| Compound | Symmetry | Functional | Modulus of rigidity [GPa] | Young's modulus [GPa] |
|---|---|---|---|---|
| ZnU2O6 | P321 | r2SCAN | 54 | 143 |